Simulation summary

Y4P3Se (I4/mmm), neutral P self-interstitial (P_i), 32-atom cell, from the pure elements; r2SCAN+SOC; ΔEf: 3.40 eV
Ca3PdAg2 (P4/mmm), neutral Ag vacancy, 24-atom cell, from the pure elements; PET-MAD-S 1.6 (machine-learned potential); ΔEf: 0.72 eV
Sr3Al2SnO9 (P-3m1), neutral vacant Sr site (Va_Sr) (site 2 of 2), 45-atom cell, from the pure elements; PBEsol; ΔEf: 9.19 eV
Nb3C2 (R-3c), neutral Nb self-interstitial (Nb_i), 40-atom cell, C-rich; HSE06 (remark: doubtful: it includes the strain energy of another functional's geometry); ΔEf: 7.05 eV
CrFe2Ni9 (P4/mmm), neutral vacant Ni site (Va_Ni) (site 3 of 4), 48-atom cell, from the pure elements; PET-OMat-S (machine-learned potential); ΔEf: 1.74 eV
WMo2S6 (Cm), neutral vacant Mo site (Va_Mo), 36-atom cell, from the pure elements; rev-vdW-DF2 (remark: doubtful: it includes the strain energy of another functional's geometry); ΔEf: 6.78 eV
YScTe (P4/nmm), neutral Sc-on-Y antisite, 24-atom cell, from the pure elements; PBEsol; ΔEf: 0.46 eV
TiMo3S6Se2 (Pmm2), neutral S-on-Se antisite, 24-atom cell, from the pure elements; mBEEF (remark: doubtful: it includes the strain energy of another functional's geometry); ΔEf: -0.39 eV